{"compound": "CH₃C(CH₂)CH₃ adsorbed on the Mo (321) facet", "method": "detailed balance with unit sticking on rev-vdW-DF2", "remark": "this method missed its lab check on binding energies", "log₁₀ of the desorption rate coefficient in s⁻¹ at 200 °C": -0.7, "log₁₀ of the desorption rate coefficient in s⁻¹ at 300 °C": 2.4, "log₁₀ of the desorption rate coefficient in s⁻¹ at 400 °C": 4.5}
{"compound": "CH₃CH₂CHCH₂ adsorbed on the Ru (0001) facet", "method": "detailed balance with unit sticking on rev-vdW-DF2", "remark": "this method missed its lab check on binding energies", "log₁₀ of the desorption rate coefficient in s⁻¹ at 200 °C": 0.6, "log₁₀ of the desorption rate coefficient in s⁻¹ at 300 °C": 3.6, "log₁₀ of the desorption rate coefficient in s⁻¹ at 400 °C": 5.7}